Computed values

[SevenNet-0 (machine-learned potential)] F3P3Pb2Ti2 (space group No. 47): lowest ω_opt(Γ) (< 0 if imaginary) = 36.82 cm⁻¹
[PBE] intermetallic TiTaRu2 (space group No. 123): lowest ω_opt(Γ) (< 0 if imaginary) = 120.2 cm⁻¹
[PET-OMat-S (machine-learned potential)] Zn5HgTe6 (space group P3m1): lowest ω_opt(Γ) (< 0 if imaginary) = 19.93 cm⁻¹
[PET-OMat-S (machine-learned potential)] tantalum iron sulfide (Ta4FeS8) (space group No. 216): lowest ω_opt(Γ) (< 0 if imaginary) = 68.64 cm⁻¹
[MACE-MPA-0 (machine-learned potential)] gallium vanadium carbide (GaVC2) (space group No. 160): lowest ω_opt(Γ) (< 0 if imaginary) = 127.6 cm⁻¹
[r2SCAN] intermetallic IrCo3 (space group No. 221) (remark: doubtful): lowest ω_opt(Γ) (< 0 if imaginary) = 145.2 cm⁻¹
[PET-MAD-S 1.6 (machine-learned potential)] Cd2MgWO6 (space group I4/m): lowest ω_opt(Γ) (< 0 if imaginary) = -189.8 cm⁻¹
[PBEsol] cadmium zinc sulfide (CdZnS2) (space group No. 160): lowest ω_opt(Γ) (< 0 if imaginary) = 55.25 cm⁻¹